With r²SCAN, we obtain for the (100) surface of RhPb2 (space group I4/mcm) a work function of 3.9 eV.
Calculations on a (201)-oriented Ba$_4$GeO surface (space group #63) with r²SCAN yield a work function of 2.3 eV.
Calculations on the (310) face of Ti$_2$OsIr$_2$Ge$_2$ (titanium osmium iridium germanide) (space group #216) with r²SCAN yield a work function of 4.2 eV.
Calculations on the (2$\bar{1}$$\bar{1}$2) face of Sc$_6$Ta$_3$C$_8$ (scandium tantalum carbide) (space group #162) with r²SCAN yield a work function of 3.9 eV.
With r²SCAN, we obtain for the (013) surface of TaMnSi (space group Pnma) a work function of 4.4 eV.
With r²SCAN, we obtain for the (110) face of ZrCrSi (zirconium chromium silicide) (space group #129) a work function of 4.1 eV.
With r²SCAN, we obtain for the (105) face of W-Mo compound W$_4$Mo (space group #139) a work function of 4.8 eV.
Calculations on the (131) face of YNiSi$_3$ (yttrium nickel silicide) (space group #65) (NM calculation) with r²SCAN yield a work function of 4.0 eV.
Calculations on the (110) face of Sr-Cu-Al compound SrCu$_9$Al$_4$ (space group #140) with r²SCAN yield a work function of 3.2 eV.
With r²SCAN, we obtain for the (001) face of Ag-Hg-Zn compound Ag$_3$Hg$_2$Zn$_2$ (space group #139) a work function of 4.4 eV.
Calculations on the (10-14) surface of Sm2BiSb (space group R-3m) with r²SCAN yield a work function of 4.0 eV.
Calculations on the (131) face of Ca-Sn-Bi compound CaSn$_2$Bi (space group #63) with r2SCAN+rVV10 yield a work function of 3.9 eV.
With r²SCAN, we obtain for the (01$\bar{1}$2) face of HfCu$_2$As$_2$ (hafnium copper arsenide) (space group #164) a work function of 4.4 eV.
With r²SCAN, we obtain for the (013) surface of TiPt2 (space group Immm) a work function of 4.8 eV.
Calculations on the (11$\bar{2}$0) face of Ti$_3$O (titanium oxide) (space group #180) with r²SCAN yield a work function of 4.2 eV.
Calculations on the (0001) face of Co$_2$AgTe (cobalt silver telluride) (space group #164) with r²SCAN yield a work function of 4.5 eV.
With PBEsol, we obtain for the (001) surface of Hf2Sb (space group I4/mmm) a work function of 3.5 eV.
With PBEsol, we obtain for the (10$\bar{1}$3) face of Y-Pd-Ga compound YPd$_2$Ga (space group #194) a work function of 3.8 eV.
Calculations on the (3$\bar{2}$$\bar{1}$2) face of Ti-Ru-Os-Al compound Ti$_6$Ru$_6$OsAl (space group #148) with r²SCAN yield a work function of 4.6 eV.
With r²SCAN, we obtain for the (010) face of Ti$_3$Ge (titanium germanide) (space group #63) a work function of 3.9 eV.
Calculations on the (110) face of Sc-Co-Ga compound Sc$_2$CoGa (space group #225) with r²SCAN yield a work function of 3.8 eV.
Calculations on the (01$\bar{1}$8) face of V$_4$Mn$_2$CoSi (vanadium manganese cobalt silicide) (space group #166) with r²SCAN yield a work function of 4.4 eV.
With r²SCAN, we obtain for the (321) face of Zr$_4$NbGe$_3$ (zirconium niobium germanide) (space group #140) a work function of 3.7 eV.
Calculations on a (221)-oriented Heusler ScNi$_2$Al surface (NM calculation) with r²SCAN yield a work function of 3.6 eV.
Calculations on the (10$\bar{1}$1) face of Ca$_2$NiSi$_3$ (calcium nickel silicide) (space group #191) (NM calculation) with r²SCAN yield a work function of 3.1 eV.
Calculations on the (01$\bar{1}$2) face of ScAl$_2$Ge$_2$ (scandium aluminum germanide) (space group #164) with r²SCAN yield a work function of 4.2 eV.
With PBEsol, we obtain for the (110) surface of Ba2Cu2Ga (space group Immm) a work function of 2.0 eV.
With r²SCAN, we obtain for the (013) face of HfCuSi (hafnium copper silicide) (space group #62) a work function of 4.2 eV.
With r²SCAN, we obtain for the (100) face of Ir-Sn compound IrSn$_3$ (space group #64) a work function of 4.7 eV.
With r²SCAN, we obtain for a (102)-oriented tantalum hemicarbide surface (space group #60) a work function of 4.6 eV.
With r2SCAN+rVV10, we obtain for the (331) face of Ti-Mo-Hg compound Ti$_2$MoHg (space group #225) a work function of 4.3 eV.
Calculations on the (331) face of Sc-Ti-Pd compound ScTiPd$_2$ (space group #225) with r²SCAN yield a work function of 3.5 eV.